Calculated properties

At the MACE-MPA-0 (machine-learned potential) level, Mg5Pd4Pt (space group P4/mmm) (remark: doubtful: it relaxed to a cell whose proportions differ from the given one's by over 8%) shows a Hill shear modulus of 31.69 GPa, a Hill Young's modulus E_H of 85.29 GPa, a second-order elastic constant C11 of 107.5 GPa, a second-order elastic constant C12 of 84.56 GPa, a second-order elastic constant C13 of 83.96 GPa and a second-order elastic constant C33 of 109.4 GPa.
According to optB88-vdW, Zr2SnSe6 (space group P-31m) has a Hill shear modulus of 17.62 GPa, a Hill Young's modulus E_H of 45.32 GPa, a second-order elastic constant C11 of 89.37 GPa, a second-order elastic constant C12 of 28.58 GPa, a second-order elastic constant C13 of 18.97 GPa and a second-order elastic constant C33 of 37.87 GPa.